Within the Boltzmann equation for a metal (r²SCAN, scaled by Ziman's formula, with PBEsol's spin-orbit correction), Au₄In₃Pb₃ (P3m1) is found to have a r2SCAN Ziman electron-phonon resistivity at 77 K, SOC-corrected where applicable of 7.07 uOhm cm.
Within the Boltzmann equation for a metal (r²SCAN, scaled by Ziman's formula, with PBEsol's spin-orbit correction), Sr₂PtCu (R3m) is found to have a r2SCAN Ziman electron-phonon resistivity at 77 K, SOC-corrected where applicable of 3.10 uOhm cm.